Calculated properties

[PBE] Ni₂GeSi (Pmc2₁, No. 26): density of states within about 0.2 eV of the Fermi level = 0.283 states/eV per atom
[PBEsol] CsKFCl (P4/mmm, No. 123): electron effective mass = 0.49 m_e